SiO$_{2}$ on (001) silicon, Si dangling bond (backed by three Si, a model of the Pb1 centre) with N in place of the Si near the interface, 0.7 Å from interface 2 on the Si side
functional: HISS
remark: one site in one model; shallow levels aren't counted
stable charge state throughout the Si band gap: 0.00 e